Calculated properties

| Compound | Space group | Case | Theory | Remark | Energy of formation [eV] |
|---|---|---|---|---|---|
| ordered Hf<sub>0.5</sub>Zr<sub>0.5</sub>STe | - | neutral hafnium vacancy (VHf) in a sheet, 36 atoms per supercell, pure elements as reference | PET-OMat-S (machine-learned potential) | - | 5.3 |
| HfGe5N8 | R-3m | neutral N vacancy (next to 4 Ge), 28-atom cell, from the pure elements | r2SCAN | - | 2.9 |
| Sn3Si5 | Pmm2 | neutral Si-on-Sn antisite (site 1 of 3), 32-atom cell, Si-rich | PBEsol | - | 0.2 |
| monoclinic Sn<sub>2</sub>Ge<sub>2</sub>Si<sub>3</sub> | Cm, #8 | neutral silicon vacancy (VSi) (site 6 of 6), 42 atoms per supercell, pure elements as reference | HSE06 | doubtful: it includes the strain energy of another functional's geometry | 2.2 |
| orthorhombic Fe<sub>2</sub>Pt<sub>3</sub>Ni<sub>3</sub> | F222, #22 | neutral platinum vacancy (VPt) (next to 4 Fe, 6 Ni and 2 Pt), 32 atoms per supercell, pure elements as reference | vdW-DF2 | doubtful: it includes the strain energy of another functional's geometry | 0.3 |
| tetragonal Sr<sub>2</sub>PtZn<sub>3</sub>Ga<sub>4</sub> | P-4m2, #115 | neutral gallium vacancy (VGa) (site 1 of 3), 30 atoms per supercell, pure elements as reference | LDA | doubtful: it includes the strain energy of another functional's geometry | 1.3 |
| cubic TiPtCuAl | F-43m, #216 | neutral aluminum-on-platinum antisite defect (AlPt), 32 atoms per supercell, pure elements as reference | PET-OMat-S (machine-learned potential) | - | 2.2 |
| rhombohedral LaY<sub>2</sub>Fe<sub>9</sub> | R-3m, #166 | neutral yttrium vacancy (VY), 36 atoms per supercell, pure elements as reference | PBEsol | - | 3.2 |
| IrNi5 | P-62m | neutral Ni-on-Ir antisite, 36-atom cell, Ir-rich | PBEsol | - | 0.0 |
| trigonal ordered Sn<sub>0.5</sub>Ge<sub>0.5</sub>S<sub>0.25</sub>Se<sub>1.75</sub> | P3m1, #156 | neutral selenium vacancy (VSe) (site 6 of 7), 36 atoms per supercell, pure elements as reference | SCAN | doubtful: it includes the strain energy of another functional's geometry | 1.2 |
| orthorhombic In<sub>5</sub>AlAs<sub>2</sub>Sb<sub>4</sub> | Pmm2, #25 | neutral indium vacancy (VIn) (site 1 of 5), 24 atoms per supercell, pure elements as reference | PET-OMat-S (machine-learned potential) | doubtful | 0.4 |
| monoclinic ordered In<sub>0.5</sub>Ga<sub>0.5</sub>P<sub>0.25</sub>As<sub>0.75</sub> | C2, #5 | neutral arsenic vacancy (VAs) (site 1 of 2), 32 atoms per supercell, pure elements as reference | AM05 | doubtful: it includes the strain energy of another functional's geometry | 2.6 |
| hexagonal Ti<sub>3</sub>Ir<sub>2</sub>Zn<sub>3</sub> | P-62m, #189 | neutral zinc-on-titanium antisite defect (ZnTi), 24 atoms per supercell, pure elements as reference | r2SCAN+SOC | doubtful: it includes the strain energy of another functional's geometry | 1.2 |
| tetragonal SrGa<sub>6</sub> | P4/mmm, #123 | neutral hydrogen interstitial (H<sub>i</sub>), Sr-rich limit, 28-atom supercell | WC | doubtful: it includes the strain energy of another functional's geometry | 1.3 |
| Cr4ZnGaS8 | I-4m2 | neutral Zn interstitial, 28-atom cell, from the pure elements | r2SCAN | - | 1.9 |
| WIr7 | Fm-3m | neutral Ir vacancy (next to 10 Ir and 2 W), 32-atom cell, Ir-rich | LAK | doubtful: it includes the strain energy of another functional's geometry | 1.9 |
| cubic Cu<sub>3</sub>BiO<sub>4</sub> | Pm-3n, #223 | neutral hydrogen interstitial (H<sub>i</sub>), 32 atoms per supercell, pure elements as reference | r2SCAN+SOC | doubtful: it includes the strain energy of another functional's geometry | 0.2 |
| monoclinic ordered Sc<sub>0.5</sub>Ga<sub>0.25</sub>Al<sub>0.25</sub>N | Pm, #6 | neutral scandium-on-aluminum antisite defect (ScAl), 32 atoms per supercell, pure elements as reference | r2SCAN+D3(BJ) | - | -0.4 |
| vanadium aluminum carbide MAX phase | - | neutral nitrogen interstitial (N<sub>i</sub>), 32 atoms per supercell, pure elements as reference | LDA | doubtful: it includes the strain energy of another functional's geometry | -1.4 |
| tetragonal Ca<sub>3</sub>LaSn<sub>12</sub> | P4/mmm, #123 | neutral lanthanum-on-calcium antisite defect (LaCa) (site 1 of 2), 32 atoms per supercell, pure elements as reference | r2SCAN+SOC | doubtful: it includes the strain energy of another functional's geometry | -0.8 |
| KAuBr6 | P-1 | neutral K vacancy, 32-atom cell, from the pure elements | r2SCAN | - | 5.0 |
| monoclinic ordered Mg<sub>0.5</sub>Zn<sub>0.5</sub>SnO<sub>2</sub> | Pm, #6 | neutral zinc vacancy (VZn), 32 atoms per supercell, pure elements as reference | r2SCAN+rVV10 | - | 2.2 |
| In2Ga2S3Se | R3m | neutral O interstitial, 32-atom cell, from the pure elements | r2SCAN+D4 | - | -0.1 |
| trigonal CaYCu<sub>2</sub>Ge<sub>2</sub> | P-3m1, #164 | neutral copper-on-germanium antisite defect (CuGe), 24 atoms per supercell, pure elements as reference | r2SCAN | doubtful | 1.6 |